| Formula | Symmetry | Theory | Remark | Formation energy per atom [eV per atom] |
|---|---|---|---|---|
| Hf3ZrO8 | C2/c, No. 15 | DFT (LDA) | doubtful: it includes the strain energy of another functional's geometry | -3.9 |